{"formula": "Ca4AgGa", "sg": "P4/mmm", "xc": "r²SCAN", "permittivity at 633 nm (ε1)": -9.2, "permittivity at 633 nm (ε2)": 5.4}
{"formula": "Ca3Al2Ge4", "sg": "C2/m", "xc": "r²SCAN", "plasma frequency [eV]": 0.40, "rms Fermi velocity [×10⁵ m/s]": 2.87, "resistivity times mean free path [×10⁻¹⁶ Ω m²]": 961, "lowest plasma frequency [eV]": 0.24, "highest plasma frequency [eV]": 0.50, "resistivity times mean free path along best axis [×10⁻¹⁶ Ω m²]": 668}